Calculated properties

aluminum oxide, film with its surfaces parallel to the (0001) planes, about 13 Å thick, with In for the outermost Al; PBEsol; electron affinity 2.4 eV
SnSi5(0 1 0) slab (Imm2), 11.9 Å film, hydrogen-capped; PBEsol; electron affinity 3.8 eV